Calculated properties

Q: What does rev-vdW-DF2 give for the band of the rock of CH3 bonded to N (the 2nd highest in wavenumber of 3 such; 2 modes per cell) at the reacting site after the step SiMe3(NMe2) → SiMe3* + NMe2* on bare silver (111) substrate (1.2 nm² supercell) (remark: not checked against measurements; the product may have lower forms)?
A: The infrared intensity per cell for polarization perpendicular to the surface is 0.0 km/mol.

Q: What does RPBE give for the (11-21)[1-100] symmetric tilt grain boundary in hcp Ti (pulled along its normal at 0 K with the lateral lattice held, 36-site bicrystal 5.1 Å across at its narrowest with boundaries 13 Å apart, 450 eV cutoff, strain counted from the clean bicrystal's length, tension positive) (remark: a lower structure of the boundary may exist; the cell's two boundaries interact; not fully relaxed)?
A: The normal stress at 33% strain is 11.2 GPa.

Task: estimate the HSE06 at r2SCAN's lattice result for beryllium at an interstitial site paired with an aluminum atom occupying a gallium lattice site in GaN (charge +2, Cs symmetry, local vibrational mode: the highest of 10 found about its light atoms) (remark: further local modes may be missing).
Answer: harmonic vibrational wavenumber 868 cm-1

Task: estimate the r2SCAN+rVV10//rev-vdW-DF2 result for the reaction Co(iPr-amd)2* → Co(CH3CH(CH2)NC(CH3)NCH(CH3)CH3)(iPr-amd)* + H* on Co/Si-terminated CoSi(100) precovered with 2.6 CH3 per nm² (1.56 nm² cell, iPr-amd: N,N'-diisopropylacetamidinate) (remark: the same calculation in rev-vdW-DF2 missed its lab check on clean surfaces' barriers; a bond is so stretched that an adsorbate may be little more than its pieces; the energy of spin polarization is rev-vdW-DF2's; the slab's lower magnetic state isn't used; may be bound too weakly, as this method favours another spin).
Answer: Ea from the adsorbed reactant 0.95 eV

Task: estimate the PBE0-D4//rev-vdW-DF2 result for solid Fe(C15H19O)(C5H5) (C15H19O has SMILES c1c[cH-]c(OC2C3CC4CC(C3)CC2C4)c1) (crystalline molecular solid, P21/c symmetry, primitive-cell Z = 4) (remark: the same calculation in rev-vdW-DF2 missed its lab check on differences between like compounds).
Answer: E_sub (no ZPE or thermal corrections) 113.4 kJ mol⁻¹, ΔH_subl at 298 K (est., static energy less 2RT) 108.5 kJ mol⁻¹ and D4 dispersion correction to the static sublimation energy 129.3 kJ mol⁻¹

Q: What does HSE06 give for a near-interface oxygen vacancy in the a-Al2O3/ZnO(11-20) stack (z = 5.3 Å into a-Al2O3 (z = 0 at interface 2), bonding neighbors: 3 Al) (remark: one site in one model)?
A: The net spin magnetic moment in charge state 0 is 0.00 Bohr magnetons and the d(Al–Al), shortest across the vacancy in the 0 charge state is 2.79 Å.

Task: estimate the HSE06 (relaxed in HSE06) result for a single F-for-O substitution in an amorphous oxide with cation composition In:Ga:Zn = 1:3:6 (former O site (originally 3 × In at 2.12/2.29/2.41 Å, 1 × Zn at 2.15 Å)) (remark: a learned potential made the glass; not checked against measurements; one site in one model).
Answer: Fermi level, counted upwards from the conduction band minimum, at which the ion takes two electrons and parts into a neutral O vacancy and a distant ion (charge +1) 0.39 eV

Task: estimate the DD-RSH-CAM result for interstitial W in monoclinic HfO2 in P21/c (remark: a lower state may be missing; spin-orbit coupling matters here, and is left out; less sure for a partly filled d or f shell; a charge may not be stable; this method missed its lab check).
Answer: (−1/−2) thermodynamic transition level above the valence band edge 5.93 eV and (−1/−2) thermodynamic transition level below the conduction band edge 0.92 eV

Task: estimate the HSE06 result for a rhenium atom occupying an aluminum lattice site in zinc-blende AlP in F-43m.
Answer: ZPL position for electron capture by a center of charge +1 1.35 eV, relaxation energy for electron capture in charge state +1 0.13 eV, Eem (radiative e⁻ capture, initial charge +1) 1.22 eV and free-to-bound emission linewidth at 300 K (electron capture in charge state +1) 0.19 eV

Task: estimate the binary-encounter-Bethe (BEB) theory on G0W0 levels//ωB97X-D3(BJ) result for gaseous Mo(CO)5(PMe3) (name: pentacarbonyl(trimethylphosphine)molybdenum) (remark: not checked against measurements).
Answer: σ_max (total electron-impact ionization) 34.8 Å² and electron ionization (EI) cross-section peak energy 79 eV

Task: estimate the r2SCAN+rVV10 result for a neutral As atom on N's site in clean AlN(11-20) surface (1.07 nm² surface cell) (remark: its k-points omit Γ, so the gap may be too wide).
Answer: HOMO energy of the slab with As in the top atomic layer vs. vacuum -6.00 eV, bottom of the unoccupied states of the slab with As in the outermost layer, relative to the vacuum level -2.33 eV, vacuum-aligned HOMO energy of the slab with As in the second atomic layer -5.29 eV and LUMO of the slab with As in the second atomic layer vs. vacuum -2.21 eV

Q: What does HSE06 give for a carbon vacancy paired with an aluminum atom occupying a silicon lattice site in 4H-SiC in P63mc (h site of Si, k site of C, net magnetization 0 μB in the -1 charge state and 1 μB in the -2 charge state, -1 charge state in a metastable structure) (remark: the spin is unsure)?
A: The mass-weighted lattice relaxation ΔQ between the -1 and -2 charge states is 1.91 amu^½ Å and the maximum displacement of any atom between the q = -1 and q = -2 geometries is 0.22 Å.

Q: What does LC-ωPBE-D3(BJ)/SMD//B3LYP-D4 give for H3O⁺-mediated Si–N hydrolysis in the SiN_x cluster model SiF3-NHSiF3 in aqueous acid (explicit solvation by 3 further H2O, 1 mol dm⁻³ etchant, by an associative mechanism) (remark: this method missed its lab check; the change with temperature is unreliable; probably too high, as the hydronium must stay beside the bond; ωB97M-V's Si-N barriers are far below those from measured etch rates)?
A: The log10 of the pseudo-first-order Eyring rate constant per bond in s⁻¹ at 80 °C and 1 mol/L etchant is 4.3 and the log10 of the pseudo-first-order Eyring rate constant per bond in s⁻¹ at 160 °C and 1 mol/L etchant is 3.9.

Task: estimate the HSE06 on r2SCAN geometries result for an In atom (bonded to 6 O; 3.05 Å from the defect) at interstitial H (charge +1; as a hydroxyl; nearest metals In at 2.5 Å, In at 2.7 Å, In at 2.9 Å, In at 3.0 Å and In at 3.1 Å) in amorphous ternary oxide containing indium and gallium in a mole ratio of 3 to 1 (remark: such values missed their lab check, which had only other elements; a learned potential made the glass; the sign means little, as η is near 1).
Answer: ¹¹⁵In quadrupole coupling C_Q (eQV_zz/h) -198 MHz

Q: What does rev-vdW-DF2 give for AlClF2(ads) → AlF2(ads) + Cl(ads) on RuAl(110) with mixed Al/Ru termination (remark: this method puts whole depositions too far uphill)?
A: The ΔrE for separately adsorbed species is -0.02 eV.

Task: estimate the PBEsol on HSE06 geometries result for Ni on Al's site in wurtzite AlN in P63mc (charge -2, spin 1/2, about Cs symmetry, nucleus: Ni with 4 N at 2.06 to 2.18 Å, part of the defect and with the most spin) (remark: transition-metal guests' couplings missed their lab check; much of the isotropic part may be the PAW potential's error; the orbital term is left out, and may be large).
Answer: Fermi contact term for ⁶¹Ni 44.8 MHz

Q: What does PBEsol at r2SCAN's lattice give for hydrogen at an interstitial site paired with a tungsten atom occupying a hafnium lattice site in ordered Hf0.5Zr0.5O2 in Pc (polar orthorhombic polymorph, Hf/Zr ordered in alternate (001) layers, net charge 0, local symmetry C1)?
A: The H–W bond length at the defect is 1.690 Å.

Q: What does HSE06 on r2SCAN geometries give for an O atom (neighbours Ga at 1.79 Å (which has 3 O), Ga at 1.84 Å (5 O), Ga at 2.22 Å (5 O); 4.27 Å from the defect) at an O vacancy holding one H (charge 0; as H on metal; the missing O was bonded to 4 Ga; nearest metals Ga at 1.9 Å, Ga at 2.1 Å, Ga at 2.5 Å, Ga at 2.5 Å and Ga at 2.6 Å) in amorphous ternary oxide containing indium and gallium in a mole ratio of 1 to 5 (remark: a learned potential made the glass; it may ionize in a larger cell; this form is never the stable one in HSE06)?
A: The s-orbital spin population in the atom's PAW sphere is 0.009 electrons and the spin-up minus spin-down p occupancy of the atom's PAW sphere is 0.043 electrons.

Q: What does harmonic transition-state theory on RPBE//rev-vdW-DF2 give for the reaction Al(CH3CH(CH2)CH3)F2* → AlF2* + CH3CH(CH2)CH3* on Al-terminated Ni2Al3(10-11)?
A: The log₁₀ of the forward rate constant kf (s⁻¹) at 200 °C is 4.6, the log₁₀ of the forward rate constant kf (s⁻¹) at 300 °C is 6.0, the log₁₀ of the forward rate constant kf (s⁻¹) at 400 °C is 7.0, the log10(k_rev/s⁻¹) at 300 °C, per site at unit coverages is 7.9 and the log10 of the reaction probability per gas-surface collision at 300 °C is 0.0.

Q: What does PBE0-D3(BJ)/SMD//B3LYP-D4 give for oxidation by aqueous H2O2 of the Si–H bond in SiGe modeled as a SiH(GeH3)(OH)–H cluster (3 additional explicit water molecules, 1 M etchant, stepwise oxidation) (remark: this method missed its lab check; the change with temperature is unreliable)?
A: The log10 of the pseudo-first-order Eyring rate constant per bond in s⁻¹ at 80 °C and 1 mol/L etchant is -4.6.

Q: What does r2SCAN give for an O atom (bonded to 2 In and 2 Zn; 3.37 Å from the defect) at interstitial H (charge +1; as a hydroxyl; nearest metals Ga at 2.4 Å, Zn at 2.4 Å, Zn at 2.7 Å, In at 3.0 Å and In at 3.2 Å) in a-In–Ga–Zn–O with cation ratio In:Ga:Zn = 3:1:1 (remark: such values missed their lab check; a learned potential made the glass)?
A: The C_Q (e²qQ/h) of ¹⁷O is 1.50 MHz and the quadrupolar asymmetry is 0.51.

Task: estimate the r2SCAN on HSE06 geometries result for Si on P's site in zinc-blende InP in F-43m (charge 0, spin 1/2, about Cs symmetry, nucleus: In with 1 Si at 2.55 Å and 3 P at 2.57 Å, 2.55 Å from the atom with the most spin) (remark: sensitive to the k-mesh; rough, as it's sensitive to the k-mesh; the isotropic part lacks core polarization; in a test radical the isotropic part was over 25% off the all-electron value).
Answer: indium-115 isotropic HFC constant -55.5 MHz and axial component of the ¹¹⁵In hyperfine tensor, (A∥ − a_iso)/2 -1.71 MHz

Q: What does r2SCAN-D4/SMD//B3LYP-D4 give for Hf–N bond breaking by HF(aq) aided by H3O⁺(aq) at an oxidized hafnium nitride surface (cluster model: Hf(OH)3-NH2) (via initial addition of the incoming ligand to the metal, 1 M etchant as a preformed complex, 3 added explicit waters) (remark: this method missed its lab check; includes the metal's uptake of water; the metal may hold too few waters)?
A: The Gibbs energy change ΔG for forming the prereaction complex from the separated reactants at 25 °C is -165.1 kJ mol⁻¹, the relative Gibbs energy of TS1 (Hf-F formation, 25 °C, separated reactants taken as zero) is -126.3 kJ mol⁻¹, the ΔG(separated reactants → intermediate) at 25 °C, with the bond still intact and a new ligand other than water on the metal is -192.7 kJ mol⁻¹, the relative free energy of TS2 at 25 °C (Hf-N cleavage, separated reactants taken as zero) is -152.3 kJ mol⁻¹ and the free energy of the product complex with respect to the isolated reactants at 25 °C is -206.3 kJ mol⁻¹.

Task: estimate the r2SCAN+rVV10 on rescaled rev-vdW-DF2 geometries result for B_Al in NiAl(100) (Al-terminated, top-plane site) (remark: the same calculation in rev-vdW-DF2 missed its lab check on pure metals; the clean slab may be magnetic).
Answer: E_subst for B replacing Al, with μ(B) = E(BH3, gas) − (3/2)E(H2, gas) and μ(Al) = E(solid Al) per atom 0.00 eV